Calculations on Li2O (space group Fm-3m) (+3.6% biaxial strain in the (001) plane, other dimensions held) with GGA-PBEsol yield a strain energy of 13.87 meV atom⁻¹ and a ⟨σ∥⟩ (tension positive) of 7.209 GPa.
With SevenNet-0 (machine-learned potential), we obtain for Li2VAlO4 (space group P2/m) (remark: without LO-TO splitting) a highest Γ-point phonon frequency of 556 cm⁻¹.
With r²SCAN, we obtain for monoclinic VTi2HfS8 (space group P2/m) a net magnetic moment μ of 0.08 μB per atom.
Calculations on hexagonal Na2Se (space group P6_3/mmc) with GGA-PBE yield a Voigt–Reuss–Hill shear modulus of 5.94 GPa, an E_VRH of 16.48 GPa, a c11 of 42.36 GPa, a c12 of 39.86 GPa and a c13 of 12.82 GPa.
Calculations on tetragonal Hf2BiNaO6 (space group P4mm) with r²SCAN yield a mass per unit volume of 8.192 g/cm3, a mean NN distance of 2.098 Å, a unit cell dimension a of 5.776 Å, a c lattice constant of 4.162 Å and a Hf-site bond length averaged over the 6 nearest neighbours of 2.071 Å.
With PET-OMat-S (machine-learned potential), we obtain for InGaZnO4 (space group R3m) (+1.12% shear strain between [0001] and [1-100]) a strain energy of 0.293 meV atom⁻¹ and a shearing stress of 0.677 GPa.
Calculations on tetragonal ordered Cs0.5Li0.5TaO3 (space group P4/mmm) with SevenNet-l3i5 (machine-learned potential) yield a Voigt–Reuss–Hill shear modulus of 96.94 GPa, an E_VRH of 247.1 GPa, a ν (Hill average) of 0.275, a longitudinal wave speed cL in a polycrystal of 6.464 km/s, a transverse sound velocity vt of the polycrystalline aggregate of 3.603 km/s and a Debye temperature ΘD from the average sound velocity of 504.2 K.
With r²SCAN, we obtain for rhombohedral GaIn6N2As5 (space group R3m) a density of electronic states g(E) within roughly 0.4 eV on either side of the Fermi level of 0.092 states/eV per atom.